Zr2SiAsSeS in P-4m2 by DFT-LDA → K_0 129 GPa
orthorhombic LiCa₂AlSi₂ (lithium calcium aluminum silicide) in Pmc2₁ by r²SCAN → K_0 54 GPa
trigonal FrAc₂SbTe₂ in P-3m1 by r2SCAN+D4 → K_0 32 GPa
tetragonal intermetallic Li₂Ni₃Al₂ in I4/mmm by r²SCAN → K_0 47 GPa
monoclinic intermetallic Mn₂FeGaAl₂ in C2/m by r²SCAN → K_0 112 GPa
triclinic HgIn₁₅O₂₄ (mercury indium oxide) in P1 by r²SCAN → K_0 164 GPa
orthorhombic Na₃VSe₄ (sodium vanadium selenide) in P2₁2₁2₁ by r2SCAN+rVV10 → K_0 22 GPa
chalcopyrite CdSnP₂ by r²SCAN → K_0 65 GPa
cubic intermetallic NdNi₄In in F-43m by r²SCAN → K_0 138 GPa
BaLaPd2 in P4/mmm by r²SCAN → K_0 50 GPa
tetragonal intermetallic Ti₂ZnAl in P4/mmm by GGA-PBEsol → K_0 122 GPa
LaW2AsO9 in C2/c by r²SCAN → K_0 39 GPa
tetragonal Zr₂NiGe₂PS in P4/nmm by r²SCAN → K_0 140 GPa
Hf2NiAl3 in R-3m by r²SCAN → K_0 140 GPa
monoclinic In₂GaAl₁₄Sb₁₇ (indium gallium aluminum antimonide) in Cm by r2SCAN+rVV10 → K_0 56 GPa
tetragonal intermetallic TaFeRuAl in P4/nmm by r²SCAN → K_0 247 GPa